DFT (PBEsol) gives a Cr dopant on a Fe site (Cr$_{Fe}$) in hexagonal BaFe$_{2}$Al$_{9}$ in P6/mmm (1 in 4) a near-Fermi-level density of states (DOS, window half-width ≈ 0.4 eV) of 0.519 states/eV per atom, a spin polarisation of the electronic states near the Fermi level of -20.35 %, a total spin magnetic moment of the cell of 3.309 Bohr magnetons and a largest atomic spin magnetic moment of 1.613 Bohr magnetons.

DFT (PBE) gives cubic Mo$_{6}$AlSi in Pm$\bar{3}$ a near-Fermi-level density of states (DOS, window half-width ≈ 0.4 eV) of 0.481 states/eV per atom.

DFT (PBEsol) predicts that neutral interstitial Ta (Ta$_{i}$) in cubic GaTa$_{4}$Se$_{8}$ in F$\bar{4}$3m (26-atom cell) has a near-Fermi-level density of states (DOS, window half-width ≈ 0.4 eV) of 0.374 states/eV per atom.

MS2 gives a Hf dopant on a Ti site (Hf$_{Ti}$) in C54-TiSi$_{2}$ (25% Hf) a near-Fermi-level density of states (DOS, window half-width ≈ 0.4 eV) of 0.333 states/eV per atom.

PBE+D3(BJ) predicts that CdO in Fm-3m has a near-Fermi-level density of states (DOS, window half-width ≈ 0.4 eV) of 0.045 states/eV per atom.

r2SCAN meta-GGA gives a neutral Pt monovacancy (V$_{Pt}$) in cubic YPtCu$_{4}$ in F$\bar{4}$3m (24-atom cell) a near-Fermi-level density of states (DOS, window half-width ≈ 0.4 eV) of 0.449 states/eV per atom.

SCAN gives rhombohedral TiInO$_{3}$ in R3c a near-Fermi-level density of states (DOS, window half-width ≈ 0.4 eV) of 0.422 states/eV per atom, a spin polarisation of the electronic states near the Fermi level of 73.64 % and a largest atomic spin magnetic moment of 0.647 Bohr magnetons.

GFN1-xTB (tight binding) predicts that a neutral Nb monovacancy (V$_{Nb}$) in a sheet of NbSe$_{2}$ (under +2.4% of biaxial strain in its plane, 36-atom cell) has a near-Fermi-level density of states (DOS, window half-width ≈ 0.4 eV) of 0.939 states/eV per atom.

DFT-LDA predicts that an As dopant on a Si site (As$_{Si}$) (next to 5 Si, 3 Ta and 2 Ti) in orthorhombic Ta$_{3}$TiSi$_{8}$ in C222 (12.5% As) has a near-Fermi-level density of states (DOS, window half-width ≈ 0.4 eV) of 0.305 states/eV per atom.

DFT-LDA gives orthorhombic HfTaNb$_{2}$N$_{4}$ in Pmm2 a near-Fermi-level density of states (DOS, window half-width ≈ 0.4 eV) of 0.300 states/eV per atom.

DFT (PBEsol) predicts that tetragonal Ba$_{4}$Sn$_{2}$TiRuO$_{12}$ in I4/mmm (remark: doubtful) has a near-Fermi-level density of states (DOS, window half-width ≈ 0.4 eV) of 0.182 states/eV per atom, a spin polarisation of the electronic states near the Fermi level of -75.21 % and a largest atomic spin magnetic moment of 1.336 Bohr magnetons.

r2SCAN meta-GGA predicts that pyrite-type OsSe$_{2}$ (remark: doubtful) has a near-Fermi-level density of states (DOS, window half-width ≈ 0.4 eV) of 0.063 states/eV per atom.